DFT results

Q: What does DFT-PBEsol give for the (001) surface of Ni2GeSi in P21 (4.6 Å film)?
A: The surface energy σ is 0.87 J m-2.

Task: estimate the MACE-MPA-0 (machine-learned potential) result for the (110) surface of MoCrAl in I4mm, no. 107 (8.7 Å film).
Answer: surface energy σ 2.07 J m-2

Task: estimate the MACE-MPA-0+D3(BJ) (machine-learned potential) result for the (110) surface of chalcopyrite AgInS2 in I-42d (8.2 Å film).
Answer: surface energy σ 0.56 J m-2

Task: estimate the MACE-MPA-0 (machine-learned potential) result for the (010) surface of CuAuTe in Cmcm, no. 63 (4.4 Å film).
Answer: surface energy σ 0.19 J m-2

Q: What does WC give for the (11-20) surface of GaAlAsSb in P3m1, no. 156 (4.2 Å film) (remark: doubtful: it includes the strain energy of another functional's geometry)?
A: The surface energy σ is 0.50 J m-2.

Q: What does DFT-PBEsol give for the (010) surface of ordered NbAs0.5P0.5 in Imm2, no. 44 (8.5 Å film)?
A: The surface energy σ is 2.79 J m-2.

Task: estimate the PET-MAD-S 1.6 (machine-learned potential) result for the (001) surface of ε-FeSi-type nickel monosilicide (8.9 Å film).
Answer: surface energy σ 0.95 J m-2

Q: What does CHGNet 0.3.0 (machine-learned potential) give for the (100) surface of NbO2 (niobium dioxide) in C2/m, no. 12 (12.4 Å film)?
A: The surface energy σ is 0.91 J m-2.

Q: What does DFT-PBE give for the (10-10) surface of Cs2ClBr in R-3m (5.9 Å film)?
A: The surface energy σ is 0.15 J m-2.

Task: estimate the DFT-PBE result for the (110) surface of pyrite-type ZnSe2 in Pa-3 (4.4 Å film) (remark: doubtful: it includes the strain energy of another functional's geometry).
Answer: surface energy σ 0.15 J m-2

Q: What does SevenNet-l3i5 (machine-learned potential) give for the (010) surface of ordered Mo0.75W0.25Si2 in Immm, no. 71 (11.7 Å film)?
A: The surface energy σ is 1.69 J m-2.

Q: What does PET-MAD-S 1.6 (machine-learned potential) give for the (101) surface of CuAl2-type AgIn2 (6.7 Å film)?
A: The surface energy σ is 0.58 J m-2.

Q: What does DFT-PBE give for the (11-20) surface of GeS (germanium monosulfide) in R3m, no. 160 (9.4 Å film)?
A: The surface energy σ is 0.22 J m-2.

Q: What does PET-OMat-S (machine-learned potential) give for the (11-20) surface of δ1-molybdenum mononitride (5.7 Å film)?
A: The surface energy σ is 1.66 J m-2.

Task: estimate the MACE-MPA-0 (machine-learned potential) result for the (10-10) surface of Sn3SeTe2 in P-3m1, no. 164 (15.1 Å film).
Answer: surface energy σ 0.22 J m-2

Task: estimate the PET-OMat-S (machine-learned potential) result for the (010) surface of Ga3Sn in Cm (5.2 Å film).
Answer: surface energy σ 0.34 J m-2

Q: What does DFT (LDA) give for the (11-20) surface of Y4CdAs4S in R3m, no. 160 (9.0 Å film) (remark: doubtful: it includes the strain energy of another functional's geometry)?
A: The surface energy σ is 0.73 J m-2.

Q: What does DFT-PBE give for the (100) surface of PtNiSi2 in Pmn21, no. 31 (3.5 Å film) (remark: doubtful: it includes the strain energy of another functional's geometry)?
A: The surface energy σ is 1.67 J m-2.

Task: estimate the PET-MAD-S 1.6 (machine-learned potential) result for the (11-20) surface of ordered PbS0.75Se0.25 in R-3m, no. 166 (4.2 Å film).
Answer: surface energy σ 0.22 J m-2

Task: estimate the SevenNet-l3i5 (machine-learned potential) result for the (110) surface of CoNiSi2 in Pmm2 (6.5 Å film).
Answer: surface energy σ 1.02 J m-2

Q: What does PET-MAD-S 1.6 (machine-learned potential) give for the (11-20) surface of GaAlP2 in P3m1 (5.8 Å film)?
A: The surface energy σ is 0.91 J m-2.

Q: What does DFT-PBE give for the (0001) surface of hexagonal sodium bismuthide in P63/mmc, no. 194 (19.3 Å film) (remark: doubtful: it includes the strain energy of another functional's geometry)?
A: The surface energy σ is 0.23 J m-2.

Task: estimate the DFT-PBEsol result for the (100) surface of TaAs2 in C2/m (4.1 Å film).
Answer: surface energy σ 1.30 J m-2

Task: estimate the DFT-PBE result for the (11-20) surface of InAlZnO4 in R3m, no. 160 (4.9 Å film).
Answer: surface energy σ 1.12 J m-2

Task: estimate the DFT-PBEsol result for the (100) surface of rutile VO2 in P42/mnm (4.6 Å film) (remark: doubtful).
Answer: surface energy σ 0.90 J m-2

Q: What does DFT-r2SCAN give for the (10-10) surface of Au2CuSn3 in P-3m1, no. 164 (7.4 Å film) (remark: doubtful: it includes the strain energy of another functional's geometry)?
A: The surface energy σ is 0.74 J m-2.

Q: What does PET-OMat-S (machine-learned potential) give for the (100) surface of CoCu in C2/m, no. 12 (16.4 Å film)?
A: The surface energy σ is 1.76 J m-2.

Q: What does RPBE give for the (100) surface of TiSe (titanium monoselenide) in Pnma, no. 62 (16.0 Å film) (remark: doubtful: it includes the strain energy of another functional's geometry)?
A: The surface energy σ is 1.20 J m-2.

Q: What does DFT-r2SCAN give for the (100) surface of ordered Cd0.5Zn0.5F2 in Cmmm, no. 65 (13.9 Å film) (remark: doubtful: it includes the strain energy of another functional's geometry)?
A: The surface energy σ is 0.62 J m-2.

Task: estimate the DFT-PBEsol result for the (11-20) surface of ZnSiPAs in R3m, no. 160 (3.9 Å film) (remark: doubtful: it includes the strain energy of another functional's geometry).
Answer: surface energy σ 0.51 J m-2

Q: What does RPBE give for the (001) surface of PdSeS in P21/c, no. 14 (11.4 Å film) (remark: doubtful: it includes the strain energy of another functional's geometry)?
A: The surface energy σ is 0.42 J m-2.

Q: What does DFT-PBEsol give for the (100) surface of Zn3SSe2 in Cmc21, no. 36 (5.9 Å film)?
A: The surface energy σ is 0.42 J m-2.